First-principles data

## In4SiS4 (space group Cc), +2% uniaxial strain along [010]
evGW0@r²SCAN results
calculated band gap: 1.0 eV

## Cd6S5Te (space group C2)
DFT-LDA results
calculated band gap: 0.6 eV